Formula  System  Functional  Remark  Reaction energy of the ligand's uptake [eV]
fluorinated monoclinic ZrO2(-111), with 18.0 F per nm²  reaction Zr(dmae)2* + F* + Hdmae(g) → Zr(dmae)3* + HF(g) (dmae = 2-dimethylaminoethoxide) at a top Zr atom (originally bonded to 6 F; already out on the surface, 6.4 Å from its lattice site), in a rebuilt form of the surface, 1.33 nm² cell  RPBE//r2SCAN+rVV10  not checked against measurements; crowded by its periodic images; includes a rearrangement of the surface; the surface has many rebuilt forms, and lower ones may exist; the surface is metastable, as it has a lower form  1.05